Computed values

[r²SCAN+U] FeP2O6 in C2/c: density = 3.24 g/cm³, energy above competing phases = -36 meV/atom
[DFT-r2SCAN] LaIr2O6 in P-31m: density = 8.39 g/cm³, energy above competing phases = 55 meV/atom, cohesive energy = 5.55 eV/atom